{"compound": "La2 N7 P3", "space_group": "C2/c, #15", "method": "DFT (r2SCAN)", "shear modulus [GPa]": 92.9, "Young's modulus [GPa]": 235, "Poisson ratio": 0.27, "density [g/cm³]": 5.23, "hydrostatic bulk modulus [GPa]": 165, "universal anisotropy index": 0.85}
{"compound": "Rh16 Si7 Zr6", "space_group": "Fm-3m, #225", "method": "DFT (r2SCAN)", "shear modulus [GPa]": 89.3, "Young's modulus [GPa]": 237, "Poisson ratio": 0.33, "density [g/cm³]": 9.26, "hydrostatic bulk modulus [GPa]": 228, "universal anisotropy index": 0.10}
{"compound": "Ir1 La3 Rh1", "space_group": "C2/m, #12", "method": "DFT (r2SCAN)", "shear modulus [GPa]": 17.6, "Young's modulus [GPa]": 47.7, "Poisson ratio": 0.36, "density [g/cm³]": 7.88, "hydrostatic bulk modulus [GPa]": 55.2, "universal anisotropy index": 0.36}
{"compound": "S3 Ta2", "space_group": "P6322, #182", "method": "DFT (r2SCAN)", "shear modulus [GPa]": 81.1, "Young's modulus [GPa]": 197, "Poisson ratio": 0.22, "density [g/cm³]": 8.37, "hydrostatic bulk modulus [GPa]": 116, "universal anisotropy index": 0.02}
{"compound": "Ca4RhCu", "space_group": "C2/c", "method": "DFT (r2SCAN)", "shear modulus [GPa]": 13.8, "Young's modulus [GPa]": 36.1, "Poisson ratio": 0.31, "density [g/cm³]": 3.22, "hydrostatic bulk modulus [GPa]": 31.4, "universal anisotropy index": 1.5}
{"compound": "Er1 Ga1 Pd1", "space_group": "Pnma, #62", "method": "DFT (r2SCAN)", "shear modulus [GPa]": 28.1, "Young's modulus [GPa]": 77.5, "Poisson ratio": 0.38, "density [g/cm³]": 10, "hydrostatic bulk modulus [GPa]": 107, "universal anisotropy index": 1.3}
{"compound": "Al1 As1 In2 Se3", "space_group": "Cm, #8", "method": "r2SCAN+rVV10", "shear modulus [GPa]": 20.6, "Young's modulus [GPa]": 52.2, "Poisson ratio": 0.27, "density [g/cm³]": 4.96, "hydrostatic bulk modulus [GPa]": 37.4, "universal anisotropy index": 1.4}
{"compound": "Co3 Ga1 Mn2", "space_group": "P-3m1, #164", "method": "DFT (r2SCAN)", "shear modulus [GPa]": 107, "Young's modulus [GPa]": 267, "Poisson ratio": 0.25, "density [g/cm³]": 8.49, "hydrostatic bulk modulus [GPa]": 177, "universal anisotropy index": 0.91}
{"compound": "Pt8 V1", "space_group": "I4/mmm, #139", "method": "DFT (r2SCAN)", "shear modulus [GPa]": 89.0, "Young's modulus [GPa]": 241, "Poisson ratio": 0.35, "density [g/cm³]": 19.9, "hydrostatic bulk modulus [GPa]": 273, "universal anisotropy index": 0.31}
{"compound": "Ba2CaPd3Bi4", "space_group": "P-4m2", "method": "r2SCAN+rVV10", "shear modulus [GPa]": 20.3, "Young's modulus [GPa]": 54.6, "Poisson ratio": 0.34, "density [g/cm³]": 8.65, "hydrostatic bulk modulus [GPa]": 58.3, "universal anisotropy index": 0.20}
{"compound": "ordered Cd0.75Zn0.25O", "space_group": "P-43m, #215", "method": "DFT (r2SCAN)", "shear modulus [GPa]": 20.1, "Young's modulus [GPa]": 57.1, "Poisson ratio": 0.42, "density [g/cm³]": 6.45, "hydrostatic bulk modulus [GPa]": 117, "universal anisotropy index": 2.4}
{"compound": "ordered Mg0.25Zn0.75Te", "space_group": "I-42m, #121", "method": "r2SCAN+rVV10", "shear modulus [GPa]": 20.8, "Young's modulus [GPa]": 54.6, "Poisson ratio": 0.31, "density [g/cm³]": 5.16, "hydrostatic bulk modulus [GPa]": 48.2, "universal anisotropy index": 0.72}
{"compound": "Ag4 Mg2 Sr3", "space_group": "C2/m, #12", "method": "DFT (r2SCAN)", "shear modulus [GPa]": 15.3, "Young's modulus [GPa]": 40.4, "Poisson ratio": 0.32, "density [g/cm³]": 4.89, "hydrostatic bulk modulus [GPa]": 36.5, "universal anisotropy index": 0.21}
{"compound": "Ir3 Si1 Y2", "space_group": "R-3m, #166", "method": "DFT (r2SCAN)", "shear modulus [GPa]": 75.8, "Young's modulus [GPa]": 201, "Poisson ratio": 0.32, "density [g/cm³]": 12.5, "hydrostatic bulk modulus [GPa]": 188, "universal anisotropy index": 1.1}
{"compound": "Ag3 Au1 Ba8", "space_group": "R-3m, #166", "method": "r2SCAN+rVV10", "shear modulus [GPa]": 5.6, "Young's modulus [GPa]": 14.6, "Poisson ratio": 0.30, "density [g/cm³]": 4.53, "hydrostatic bulk modulus [GPa]": 11.9, "universal anisotropy index": 0.23}
{"compound": "Si1 Ti8", "space_group": "I4/mmm, #139", "method": "DFT (r2SCAN)", "shear modulus [GPa]": 50.2, "Young's modulus [GPa]": 132, "Poisson ratio": 0.32, "density [g/cm³]": 4.61, "hydrostatic bulk modulus [GPa]": 121, "universal anisotropy index": 0.69}